First-principles data

compound; functional; remark; thermochemical reaction threshold ΔE(0 K) [eV]
gas-phase dissociative electron attachment e⁻ + ZrMeCl → ZrCl + CH3⁻; ωB97M-V//ωB97X-D3(BJ); "not checked against measurements; a ground state's spin is unsure"; 3.07